With rev-vdW-DF2, we obtain for WMoSe3S (P3m1) a theoretical density of 7.65 g/cm3 and a ΔE vs. competing phases of 22 meV per atom.
With AMSET without the carriers' screening of phonons (r²SCAN's bands fitted to HSE06's, with spin-orbit coupling), we obtain for AgCuSiTe3 (Cc) (temperature: 600, bands: hse06, carriers: holes, doping: 19) a polar optical phonon (POP) fraction of intrinsic hole scattering at 600 K of 81 %, a hole POP scattering rate at 600 K (undoped crystal) of 24.6 per ps, a hole conductivity σ_p from AMSET (10¹⁹ holes/cm³, 600 K) of 132 S/cm and a S (AMSET, p = 10¹⁹ cm⁻³, T = 600 K) of 326 μV K⁻¹.
With r²SCAN+rVV10, we obtain for In2TeSe4 (I4/m) a calculated smallest valence-to-conduction band separation at the same k-point of 1.85 eV.
With ensemble Monte Carlo (on r²SCAN's valleys corrected by HSE06), we obtain for ZnInAlS4 (Imma) (bands: hse06, direction: fastest, kelvin: 300, field: 100, length: 50) a peak drift velocity v_p of electrons of 1.26 10⁷ cm/s, an applied field needed to bring electrons to 90% of their highest drift velocity of 110 kV/cm, a drop in electron drift velocity from its peak to its value at twice the peak field of 17 %, a drift velocity of electrons in an electric field of 100 kV/cm of 1.07 10⁷ cm/s, an average electron energy at 100 kV/cm of 0.081 eV and an average electron velocity over the first 50 nm at 100 kV/cm of 1.03 10⁷ cm/s.